We ran DFT (r2SCAN) on a free-standing 0.71 nm thick (0001) film of WC (P-6m2) (5 atomic layers, both faces W-terminated, with 6.8 F atoms/nm² adsorbed in an ordered layer on the top face) (remark: not checked against measurements) and found that its fluorine adsorption energy ΔE$_{ads}$ per adatom (referenced to ½ F$_2$, negative if favorable, without zero-point correction) is -3.96 eV. We ran r2SCAN+rVV10//rev-vdW-DF2 on Rh(hfac)(CO)2 adsorbed on Rh(111) precovered with 5.7 CO per nm² (1.57 nm² cell, hfac: hexafluoroacetylacetonate) (remark: the same calculation in rev-vdW-DF2 missed its lab check on clean surfaces; the slab's lower magnetic state isn't used) and found that its surface binding energy of the adsorbate, E$_b$ (negative if bound) is -3.52 eV and its adsorption energy relative to that on the clean surface (positive = destabilized) is 0.74 eV.